Simulation summary

* NbSiC2 (Cm), ε_biaxial = +1.2%, strain plane (11-20) in the ordered-cell basis: DFT-PBE density of electronic states g(E) within roughly 0.4 eV on either side of the Fermi level 0.306 states/eV per atom
* Hf2Zr2N3 (R3m), substitutional W on the Hf site (WHf) (6-fold site), 1/8 substitution: DFT-PBE (remark: doubtful) density of electronic states g(E) within roughly 0.4 eV on either side of the Fermi level 0.492 states/eV per atom
* MgGeFe4O8 (F-43m), neutral Fe vacancy, 28-atom cell: DFT-r2SCAN density of electronic states g(E) within roughly 0.4 eV on either side of the Fermi level 0.263 states/eV per atom, spin polarization near the Fermi level -79.41 %, total spin moment per cell 29.96 μB, largest atomic spin magnetic moment 4.060 μB
* Heusler ScCu2In: DFT-r2SCAN density of electronic states g(E) within roughly 0.4 eV on either side of the Fermi level 0.332 states/eV per atom
* Ta4Nb3MoC6 (Pm): DFT-r2SCAN density of electronic states g(E) within roughly 0.4 eV on either side of the Fermi level 0.291 states/eV per atom, enthalpy of mixing ΔH_mix from the R3m end members Ta2Nb2C3 and Ta2Mo2C3 -44.06 meV per atom
* Pd4SiGe3 (Pm): DFT-r2SCAN density of electronic states g(E) within roughly 0.4 eV on either side of the Fermi level 0.250 states/eV per atom
* Ti8C5 (R-3m), substitutional F on the C site (FC) (site 3 of 3), 1/10 substitution: DFT-r2SCAN density of electronic states g(E) within roughly 0.4 eV on either side of the Fermi level 0.500 states/eV per atom
* TiInO3 (R3c): RPBE density of electronic states g(E) within roughly 0.4 eV on either side of the Fermi level 0.478 states/eV per atom, spin polarization near the Fermi level 60.54 %, largest atomic spin magnetic moment 0.606 μB